Simulation summary

1. Ga2BP3 (space group Cmc21), -1.5% uniaxial strain along [010]: hybrid DFT (HSE06) calculated smallest direct gap 2.289 eV